Q: What does r2SCAN give for BaPdGaGe₂ (barium palladium gallium germanide) (I4mm)?
A: The volume per atom is 21.9 Å³/atom.

Task: estimate the PBE result for Sc₃PbN (scandium lead nitride) (Pm-3m).
Answer: formation energy per atom -1.04 eV per atom